Calculated properties

orthorhombic MgIn5Sn2 in Pbam | r2SCAN | volume-specific absorption cross-section σ_abs/V of a small sphere in H₂O (400–700 nm): 4.1 μm²/μm³ | volume-specific absorption cross-section σ_abs/V of a small sphere in H₂O (700–1350 nm): 1.0 μm²/μm³
orthorhombic DyAsS in Pnma | r2SCAN | volume-specific absorption cross-section σ_abs/V of a small sphere in H₂O (400–700 nm): 15 μm²/μm³ | volume-specific absorption cross-section σ_abs/V of a small sphere in H₂O (700–1350 nm): 3.3 μm²/μm³
rhombohedral YPd4Zn2Al in R-3m | r2SCAN | volume-specific absorption cross-section σ_abs/V of a small sphere in H₂O (400–700 nm): 29 μm²/μm³ | volume-specific absorption cross-section σ_abs/V of a small sphere in H₂O (700–1350 nm): 3.9 μm²/μm³
hexagonal CaAgAs in P-62m | r2SCAN | volume-specific absorption cross-section σ_abs/V of a small sphere in H₂O (400–700 nm): 6.7 μm²/μm³ | volume-specific absorption cross-section σ_abs/V of a small sphere in H₂O (700–1350 nm): 1.9 μm²/μm³
tetragonal Ca2Zn3GaGe4 in P-4m2 | r2SCAN | volume-specific absorption cross-section σ_abs/V of a small sphere in H₂O (400–700 nm): 11 μm²/μm³ | volume-specific absorption cross-section σ_abs/V of a small sphere in H₂O (700–1350 nm): 4.9 μm²/μm³
Sc4Ni2C5 in Pmm2 | r2SCAN | volume-specific absorption cross-section σ_abs/V of a small sphere in H₂O (400–700 nm): 17 μm²/μm³ | volume-specific absorption cross-section σ_abs/V of a small sphere in H₂O (700–1350 nm): 5.7 μm²/μm³
Mg3RhIn3Ge2 in P-62m | r2SCAN | volume-specific absorption cross-section σ_abs/V of a small sphere in H₂O (400–700 nm): 12 μm²/μm³ | volume-specific absorption cross-section σ_abs/V of a small sphere in H₂O (700–1350 nm): 3.7 μm²/μm³
orthorhombic ZrRuB4 in Cmmm | r2SCAN | volume-specific absorption cross-section σ_abs/V of a small sphere in H₂O (400–700 nm): 13 μm²/μm³ | volume-specific absorption cross-section σ_abs/V of a small sphere in H₂O (700–1350 nm): 5.0 μm²/μm³
orthorhombic ordered LaGe1.5Si0.5 in Fmmm | r2SCAN | volume-specific absorption cross-section σ_abs/V of a small sphere in H₂O (400–700 nm): 16 μm²/μm³ | volume-specific absorption cross-section σ_abs/V of a small sphere in H₂O (700–1350 nm): 5.6 μm²/μm³
MoNiRu in P21/m | r2SCAN | volume-specific absorption cross-section σ_abs/V of a small sphere in H₂O (400–700 nm): 7.0 μm²/μm³ | volume-specific absorption cross-section σ_abs/V of a small sphere in H₂O (700–1350 nm): 2.6 μm²/μm³
Sr2PtCu3Sb4 in P-4m2 | r2SCAN | volume-specific absorption cross-section σ_abs/V of a small sphere in H₂O (400–700 nm): 18 μm²/μm³ | volume-specific absorption cross-section σ_abs/V of a small sphere in H₂O (700–1350 nm): 9.5 μm²/μm³
orthorhombic YSc2Ag4Si4 in Immm | r2SCAN | volume-specific absorption cross-section σ_abs/V of a small sphere in H₂O (400–700 nm): 13 μm²/μm³ | volume-specific absorption cross-section σ_abs/V of a small sphere in H₂O (700–1350 nm): 5.0 μm²/μm³
orthorhombic Mg2Ga6Sn in Imm2 | r2SCAN | volume-specific absorption cross-section σ_abs/V of a small sphere in H₂O (400–700 nm): 8.0 μm²/μm³ | volume-specific absorption cross-section σ_abs/V of a small sphere in H₂O (700–1350 nm): 2.5 μm²/μm³
AgCu2TeSe4 in I-42m | r2SCAN+rVV10 | volume-specific absorption cross-section σ_abs/V of a small sphere in H₂O (400–700 nm): 23 μm²/μm³ | volume-specific absorption cross-section σ_abs/V of a small sphere in H₂O (700–1350 nm): 5.3 μm²/μm³
cubic TiNiRuGa in F-43m | r2SCAN | volume-specific absorption cross-section σ_abs/V of a small sphere in H₂O (400–700 nm): 8.4 μm²/μm³ | volume-specific absorption cross-section σ_abs/V of a small sphere in H₂O (700–1350 nm): 3.7 μm²/μm³
SrCa2Zn3 in P4/mmm | r2SCAN | volume-specific absorption cross-section σ_abs/V of a small sphere in H₂O (400–700 nm): 34 μm²/μm³ | volume-specific absorption cross-section σ_abs/V of a small sphere in H₂O (700–1350 nm): 7.8 μm²/μm³
cubic Sr2NiPtZn6 in Fm-3m | r2SCAN | volume-specific absorption cross-section σ_abs/V of a small sphere in H₂O (400–700 nm): 14 μm²/μm³ | volume-specific absorption cross-section σ_abs/V of a small sphere in H₂O (700–1350 nm): 8.3 μm²/μm³
Cu5ZnAl in Cmcm | r2SCAN | volume-specific absorption cross-section σ_abs/V of a small sphere in H₂O (400–700 nm): 25 μm²/μm³ | volume-specific absorption cross-section σ_abs/V of a small sphere in H₂O (700–1350 nm): 2.4 μm²/μm³
monoclinic Mg2RuSi2 in C2/m | r2SCAN | volume-specific absorption cross-section σ_abs/V of a small sphere in H₂O (400–700 nm): 15 μm²/μm³ | volume-specific absorption cross-section σ_abs/V of a small sphere in H₂O (700–1350 nm): 7.3 μm²/μm³
orthorhombic ScCoAl4 in Pmma | r2SCAN | volume-specific absorption cross-section σ_abs/V of a small sphere in H₂O (400–700 nm): 12 μm²/μm³ | volume-specific absorption cross-section σ_abs/V of a small sphere in H₂O (700–1350 nm): 3.0 μm²/μm³
monoclinic La3Ir4Ga7 in C2/m | r2SCAN | volume-specific absorption cross-section σ_abs/V of a small sphere in H₂O (400–700 nm): 16 μm²/μm³ | volume-specific absorption cross-section σ_abs/V of a small sphere in H₂O (700–1350 nm): 4.9 μm²/μm³
MgIn2GaSn2 in Ibam | r2SCAN | volume-specific absorption cross-section σ_abs/V of a small sphere in H₂O (400–700 nm): 7.4 μm²/μm³ | volume-specific absorption cross-section σ_abs/V of a small sphere in H₂O (700–1350 nm): 2.0 μm²/μm³
tetragonal Pt5AlP in P4/mmm | r2SCAN | volume-specific absorption cross-section σ_abs/V of a small sphere in H₂O (400–700 nm): 10 μm²/μm³ | volume-specific absorption cross-section σ_abs/V of a small sphere in H₂O (700–1350 nm): 2.2 μm²/μm³
monoclinic AuSnTe4 in P2/m | r2SCAN+rVV10 | volume-specific absorption cross-section σ_abs/V of a small sphere in H₂O (400–700 nm): 14 μm²/μm³ | volume-specific absorption cross-section σ_abs/V of a small sphere in H₂O (700–1350 nm): 6.2 μm²/μm³
monoclinic TaIrSi in P2_1/m | r2SCAN | volume-specific absorption cross-section σ_abs/V of a small sphere in H₂O (400–700 nm): 9.8 μm²/μm³ | volume-specific absorption cross-section σ_abs/V of a small sphere in H₂O (700–1350 nm): 3.1 μm²/μm³
Sr2IrAuN in P4/mmm | r2SCAN | volume-specific absorption cross-section σ_abs/V of a small sphere in H₂O (400–700 nm): 25 μm²/μm³ | volume-specific absorption cross-section σ_abs/V of a small sphere in H₂O (700–1350 nm): 8.3 μm²/μm³
La2Rh5B4 in Fmmm | r2SCAN | volume-specific absorption cross-section σ_abs/V of a small sphere in H₂O (400–700 nm): 15 μm²/μm³ | volume-specific absorption cross-section σ_abs/V of a small sphere in H₂O (700–1350 nm): 4.5 μm²/μm³
MgPdIn5 in P4/mmm | r2SCAN | volume-specific absorption cross-section σ_abs/V of a small sphere in H₂O (400–700 nm): 8.2 μm²/μm³ | volume-specific absorption cross-section σ_abs/V of a small sphere in H₂O (700–1350 nm): 2.0 μm²/μm³
tetragonal LaRuAl4Si2 in P4/mmm | r2SCAN | volume-specific absorption cross-section σ_abs/V of a small sphere in H₂O (400–700 nm): 14 μm²/μm³ | volume-specific absorption cross-section σ_abs/V of a small sphere in H₂O (700–1350 nm): 4.5 μm²/μm³
Ca2Pt4Ga3Sn in P-4m2 | r2SCAN | volume-specific absorption cross-section σ_abs/V of a small sphere in H₂O (400–700 nm): 26 μm²/μm³ | volume-specific absorption cross-section σ_abs/V of a small sphere in H₂O (700–1350 nm): 4.3 μm²/μm³
monoclinic Zr4PTe5 in C2/m | r2SCAN+rVV10 | volume-specific absorption cross-section σ_abs/V of a small sphere in H₂O (400–700 nm): 17 μm²/μm³ | volume-specific absorption cross-section σ_abs/V of a small sphere in H₂O (700–1350 nm): 4.5 μm²/μm³
MgAu6Al5 in Cmmm | r2SCAN | volume-specific absorption cross-section σ_abs/V of a small sphere in H₂O (400–700 nm): 7.1 μm²/μm³ | volume-specific absorption cross-section σ_abs/V of a small sphere in H₂O (700–1350 nm): 1.8 μm²/μm³